{"formula": "rutile tin dioxide", "sg": "P4_2/mnm, #136", "case": "-0.75% equibiaxial strain in (110)", "xc": "rigid-ion Morse (force field)", "strain energy [meV atom⁻¹]": 2.197, "mean in-plane stress σ∥ (positive = tensile) [GPa]": -3.996}
{"formula": "AsGaIn7Sb7", "sg": "R3m, #160", "case": "uniaxially strained by +2.4% along [0001]", "xc": "GGA-PBE", "strain energy [meV atom⁻¹]": 4.007, "uniaxial stress (+ tensile, − compressive) [GPa]": 1.544}
{"formula": "N5Ti3Zr2", "sg": "C2/m, #12", "case": "uniaxially strained by +2.4% along [001]", "xc": "SevenNet-l3i5 (machine-learned potential)", "strain energy [meV atom⁻¹]": 5.601, "uniaxial stress (+ tensile, − compressive) [GPa]": 7.028}
{"formula": "stishovite (silica)", "case": "uniaxially strained by +1.5% along [100]", "xc": "PET-OMat-S (machine-learned potential)", "strain energy [meV atom⁻¹]": 1.821, "uniaxial stress (+ tensile, − compressive) [GPa]": 4.991}
{"formula": "Ag6SnSb", "sg": "Pmm2", "case": "+3% biaxial strain in the (001) plane, other dimensions held", "xc": "GGA-PBEsol", "remark": "doubtful", "strain energy [meV atom⁻¹]": 20.54}
{"formula": "Ba2O6SnTi", "sg": "Pmm2, #25", "case": "+1.5% uniaxial deformation along [001], cell otherwise fixed", "xc": "PET-OMat-S (machine-learned potential)", "strain energy [meV atom⁻¹]": 1.597, "uniaxial stress (+ tensile, − compressive) [GPa]": 2.353}
{"formula": "Ba2LaO6Sb", "sg": "R-3, #148", "case": "under +0.75% shear between [1-100] and [11-20]", "xc": "PET-OMAD-S (machine-learned potential)", "strain energy [meV atom⁻¹]": 0.123, "shear stress component [GPa]": 0.335}
{"formula": "MgZnO2", "sg": "R3m", "case": "-1.2% biaxial strain in the (0001) plane", "xc": "revPBE+D3", "strain energy [meV atom⁻¹]": 2.343, "mean in-plane stress σ∥ (positive = tensile) [GPa]": -2.716}
{"formula": "BeO2Zn", "sg": "Pmn2_1, #31", "case": "-2% equibiaxial strain in (001)", "xc": "optB88-vdW", "strain energy [meV atom⁻¹]": 4.595, "mean in-plane stress σ∥ (positive = tensile) [GPa]": -5.913}
{"formula": "C", "case": "sheet, +0.5% uniaxial strain in its plane, at right angles to a shortest lattice vector", "xc": "AIREBO (force field)", "strain energy [meV atom⁻¹]": 0.575, "uniaxial stress (tension positive) [N/m]": 1.486}
{"formula": "wurtzite gallium antimonide", "sg": "P6_3mc, #186", "case": "uniaxially strained by -0.5% along [11-20]", "xc": "PW91", "strain energy [meV atom⁻¹]": 0.165, "uniaxial stress (+ tensile, − compressive) [GPa]": -0.362}
{"formula": "Cl4I2Li3Na3", "sg": "P2/m, #10", "case": "+1.5% equibiaxial strain in (100)", "xc": "PET-MAD-S 1.6+D3(BJ) (machine-learned potential)", "strain energy [meV atom⁻¹]": 1.606, "mean in-plane stress σ∥ (positive = tensile) [GPa]": 0.746}
{"formula": "BiIn4Sb3", "sg": "Pmm2, #25", "case": "under +1.5% shear between [010] and [001]", "xc": "GGA-PBEsol", "strain energy [meV atom⁻¹]": 0.561, "shear stress component [GPa]": 0.345}
{"formula": "AsIn2P", "sg": "Cm, #8", "case": "+2% uniaxial deformation along [100], cell otherwise fixed", "xc": "GGA-PBE", "strain energy [meV atom⁻¹]": 3.265, "uniaxial stress (+ tensile, − compressive) [GPa]": 1.856}
{"formula": "Al2PAs", "sg": "R3m", "case": "+1% uniaxial strain along [0001]", "xc": "GFN1-xTB (tight binding)", "strain energy [meV atom⁻¹]": 0.740, "uniaxial stress (+ tensile, − compressive) [GPa]": 1.096}
{"formula": "ReW3", "sg": "Immm, #71", "case": "uniaxially strained by -0.8% along [010]", "xc": "PET-OMat-S (machine-learned potential)", "strain energy [meV atom⁻¹]": 1.163, "uniaxial stress (+ tensile, − compressive) [GPa]": -2.968}
{"formula": "lithium nickel vanadate (LiNiVO4)", "sg": "Cmcm, #63", "case": "under +3.6% shear between [010] and [100]", "xc": "PET-OMat-S (machine-learned potential)", "strain energy [meV atom⁻¹]": 2.115, "shear stress component [GPa]": 1.718}
{"formula": "Ag2Cu3Se4", "sg": "P-43m, #215", "case": "+0.8% equibiaxial strain in (001)", "xc": "GGA-PBEsol", "strain energy [meV atom⁻¹]": 0.367, "mean in-plane stress σ∥ (positive = tensile) [GPa]": 0.367}
{"formula": "Ge2O6Ti", "sg": "C2, #5", "case": "(010) biaxial strain, ε∥ = -3%, ε⊥ = 0", "xc": "SevenNet-l3i5 (machine-learned potential)", "strain energy [meV atom⁻¹]": 5.411, "mean in-plane stress σ∥ (positive = tensile) [GPa]": -1.820}
{"formula": "CuAu-ordered GaInSb2", "sg": "P-4m2, #115", "case": "(001) biaxial strain, ε∥ = +1%, ε⊥ = 0", "xc": "PBE+D3(BJ)", "strain energy [meV atom⁻¹]": 1.841, "mean in-plane stress σ∥ (positive = tensile) [GPa]": 0.959}
{"formula": "Ba2LaO6Ta", "sg": "R-3, #148", "case": "-2.25% uniaxial deformation along [0001], cell otherwise fixed", "xc": "GGA-PBE", "strain energy [meV atom⁻¹]": 4.994, "uniaxial stress (+ tensile, − compressive) [GPa]": -4.088}
{"formula": "Pd3PtRu2Si3", "sg": "Amm2, #38", "case": "+1% equibiaxial strain in (001)", "xc": "MACE-MPA-0 (machine-learned potential)", "strain energy [meV atom⁻¹]": 1.856, "mean in-plane stress σ∥ (positive = tensile) [GPa]": 2.083}
{"formula": "AlCl3", "sg": "C2/m", "case": "+0.75% biaxial strain in the (001) plane", "xc": "PBE+D3", "strain energy [meV atom⁻¹]": 0.763, "mean in-plane stress σ∥ (positive = tensile) [GPa]": 0.683}
{"formula": "O6PbSnSr2", "sg": "C2/m, #12", "case": "+3% equibiaxial strain in (001)", "xc": "CHGNet 0.3.0+D3(BJ) (machine-learned potential)", "strain energy [meV atom⁻¹]": 11.73, "mean in-plane stress σ∥ (positive = tensile) [GPa]": 4.260}